Calculated properties

With rev-vdW-DF2, we obtain for the band of the O-H stretch of hydrogen-bonded OH bonded to Si (the lower in wavenumber of 2 such; one mode per cell) at the reacting site after the step (O)2Hf(NEtMe)2* + H2O → (O)2Hf(NEtMe)(OH)* + HNEtMe (earlier: Hf(NEtMe)4 binds at O-H and loses NEtMe as HNEtMe, then the grafted group loses NEtMe as HNEtMe to another O-H) on a-SiO2 with 4.1 surface OH sites per nm² (cell covering 1.5 square nanometres) (remark: not checked against measurements; one small patch, and a learned potential made the glass; the product may have lower forms) an absolute IR intensity A per cell (E-field perpendicular to the surface) of 0.1 km/mol. Calculations on the band of the rock of NH2 bonded to Hf and Si (one mode per cell) at the reacting site after the step N-H* + HfCl4 → N-HfCl3* + HCl on (NH2 + H)/Si(100)-(2×1) with one pair on every dimer and all pairs oriented alike along the row (cell covering 1.2 square nanometres) with r2SCAN+rVV10 (remark: not checked against measurements; the product may have lower forms) yield an absolute IR intensity A per cell (E-field perpendicular to the surface) of 0.2 km/mol.